When SrPtMnGe2 [I-4m2] is calculated with MACE-MPA-0 (machine-learned potential), the bulk modulus is 78 GPa.
When Sc2TiO (scandium titanium oxide) [P6_3/mmc, hexagonal] ((0001) biaxial strain, ε = +2%) is calculated with HSE06, the calculated band gap is 0.00 eV.
We ran PBE0 on Na6AsPS8 [Pm, monoclinic] (uniaxial strain ∥ [001]: -2%) and found that its calculated smallest direct gap is 4.224 eV.
When Au3Sb (gold antimonide) [Pm-3m, cubic] is calculated with PET-OMat-S (machine-learned potential), the formation energy is 0.04 eV/atom.
When intermetallic Ta7W [C2/m, monoclinic] (under +2.25% shear between [010] and [001]) is calculated with PBEsol, the density of states within about 0.2 eV of the Fermi level is 1.113 states/eV per atom, the energy relative to the unstrained cell is 1.837 meV/atom and the shear stress is 1.624 GPa.
When Rb2MgCdF6 (rubidium magnesium cadmium fluoride) [Fm-3m, cubic] ((001) biaxial strain, ε = -1%) is calculated with HSE06, the density is 4.605 g/cm³, the mean distance to the nearest neighbour is 2.217 Å, the shortest distance from Rb to its first shell of neighbours is 2.981 Å, the longest distance from Rb to its first shell of neighbours is 3.006 Å and the strain normal to the (001) plane is 0.669 %.
We ran r²SCAN on intermetallic ZrIn3 [I4/mmm, tetragonal] and found that its bulk modulus is 85 GPa.
We ran mBEEF on CdRuGa [Cmcm] (on the lattice of MgRuGa) and found that its density of states within about 0.2 eV of the Fermi level is 0.362 states/eV per atom.